{"compound": "trigonal LiNbO3", "system": "Pt_i center", "method": "r²SCAN with HSE06 band edges", "remark": "a lower state may be missing; a further charge may be stable; the carriers may be the host's own; a charge may not be stable; the guest may have taken a host atom's site", "highest stable defect charge state [e]": 6}
{"compound": "MgZnSe2", "space_group": "P-4m2", "system": "In on Zn's site, an ordered alloy", "method": "DD-RSH-CAM", "remark": "a lower state may be missing; a further charge may be stable; this method missed its lab check", "highest stable defect charge state [e]": 1, "lowest charge state that is stable [e]": -1}
{"compound": "ordered Ga0.5Al0.5Sb", "space_group": "P-4m2, #115", "system": "Ni_Ga center, ordered alloy", "method": "DD-RSH-CAM", "remark": "a further charge may be stable; this method missed its lab check", "highest stable defect charge state [e]": 0.00, "lowest charge state that is stable [e]": -1}
{"compound": "ordered Ga0.875Al0.125As", "space_group": "F-43m, #216", "system": "Cl_As center, site 16e of an ordered alloy, 4 Ga neighbours, ⟨d⟩ = 2.46 Å", "method": "HSE06 hybrid DFT", "remark": "a further charge may be stable", "highest stable defect charge state [e]": 2, "lowest charge state that is stable [e]": 0.00}